Simulation summary

Calculations on MnP-type NiSi (-1.2% biaxial strain in the (001) plane) with SevenNet-l3i5 (machine-learned potential) yield a strain energy of 2.339 meV per atom and a direction-averaged in-plane stress σip (positive for tension) of -2.598 GPa.
Calculations on ordered Mo0.25W0.75S2 (space group Imm2) (+1.6% biaxial strain in the (001) plane) with GFN1-xTB (tight binding) yield a mh* (harmonic average over directions) of 0.818 m0, a strain energy of 3.696 meV per atom and a direction-averaged in-plane stress σip (positive for tension) of 2.057 GPa.
Calculations on ordered W0.5Mo0.5 (space group Cmmm) with r2SCAN meta-GGA yield a crystallographic density Dx of 14.67 g cm⁻³, a nearest-neighbor distance averaged over all atoms of 2.739 Å, a unit-cell parameter a of 3.164 Å, a b lattice parameter of 4.478 Å, a unit-cell parameter c of 4.471 Å and a minimum W–neighbor distance d_min of 2.739 Å.
Calculations on YAlN2 (space group P4/mmm) with DFT (PBEsol) yield a mh* (harmonic average over directions) of 0.223 m0, a shear modulus (VRH average) of 139.9 GPa, an isotropic Young's modulus in the Voigt–Reuss–Hill (VRH) scheme of 335.6 GPa, a single-crystal elastic constant C11 of 376.4 GPa and a single-crystal elastic constant C12 of 76.29 GPa.
With MACE-MPA-0 (machine-learned potential), we obtain for ordered Ga0.75Al0.25P0.75As0.25 (space group Cm) a cell volume per atom of 21.5 Å^3/atom.
With DFT-LDA, we obtain for SrAl2TiO6 (space group P4/mmm) a mh* (harmonic average over directions) of 0.620 m0.
Calculations on Sr2TiTaO6 (space group P4/mmm) with r2SCAN meta-GGA yield a D(E) averaged from about 0.2 eV below to about 0.2 eV above EF of 0.206 states/eV per atom.
With PET-OMat-S (machine-learned potential), we obtain for L12 AgAu3 (space group Pm-3m) an E_form of -0.06 eV atom⁻¹.
Calculations on ScBiTi2O6 (space group R3) with MACE-MPA-0 (machine-learned potential) yield a bulk elastic modulus of 156 GPa.
Calculations on 2H-SiC (space group P63mc) (started as wurtzite) with revTPSS yield a theoretical band gap of 2.13 eV. In the lab, it shows a band gap of 3.33 eV (2H, indirect).
Calculations on a sheet of GeBi2Se2Te2 with DFT (PBEsol) yield an EA of 4.96 eV.
Calculations on FePt2Ni9 (space group P4/mmm) (+2% uniaxial strain along [001], other dimensions held) with EAM (force field) yield a strain energy of 3.202 meV per atom and a uniaxial tensile stress (negative in compression) of 4.457 GPa.